Simulation summary

1. AuP<sub>2</sub> (space group P2<sub>1</sub>/c): PBEsol (remark: doubtful: the gap is so narrow that the bands may be inverted) directionally averaged hole effective mass (harmonic mean) 0.503 m0
2. CuNCO (space group Cmcm): vdW-DF2 (remark: doubtful: it relaxed to a cell whose proportions differ from the given one's by over 8%) directionally averaged hole effective mass (harmonic mean) 1.274 m0
3. Au<sub>3</sub>TeSe<sub>3</sub>Br (space group R3m): TASK directionally averaged hole effective mass (harmonic mean) 1.099 m0
4. GaCd<sub>2</sub>AgTe<sub>4</sub> (space group Pmn2<sub>1</sub>): SG4 directionally averaged hole effective mass (harmonic mean) 0.165 m0
5. As2Se5 (space group Fdd2): r2SCAN directionally averaged hole effective mass (harmonic mean) 1.586 m0
6. CaMgAsH (space group P4/nmm): r2SCAN directionally averaged hole effective mass (harmonic mean) 0.695 m0
7. GaAuSSe (space group I2<sub>1</sub>2<sub>1</sub>2<sub>1</sub>): r2SCAN+SOC directionally averaged hole effective mass (harmonic mean) 1.004 m0
8. Zn<sub>3</sub>HgSe<sub>3</sub>Te (space group P3m1): MN15-L directionally averaged hole effective mass (harmonic mean) 0.260 m0
9. MgY2HfO6 (space group R3): PBEsol (remark: doubtful: two programs disagree under PBEsol) directionally averaged hole effective mass (harmonic mean) 1.454 m0
10. Fr4K2I5Br (space group C2/m): PBEsol (remark: doubtful) directionally averaged hole effective mass (harmonic mean) 1.229 m0
11. Zn<sub>2</sub>NaKAs<sub>2</sub> (space group P-3m1): MN15-L directionally averaged hole effective mass (harmonic mean) 0.172 m0
12. AlLuCO (space group R-3m): r2SCAN directionally averaged hole effective mass (harmonic mean) 0.403 m0